With MACE-MPA-0 (machine-learned potential), we obtain for ZrAlFe4 [F-43m] (1:1 superlattice) a formation energy of -0.30 eV/atom.

Calculations on TaWSe2S2 [P-6m2] (2:2 superlattice) with PBE+D3(BJ) yield a formation energy of -0.88 eV/atom.

Calculations on Y4AlGaN6 [P-3m1] (1:1 superlattice) with PBEsol (remark: doubtful: it includes the strain energy of another functional's geometry) yield a formation energy of -1.38 eV/atom.

Calculations on Mg3Zn3SSe5 [Cm] (1 + 1 superlattice) with r2SCAN yield a formation energy of -1.15 eV/atom.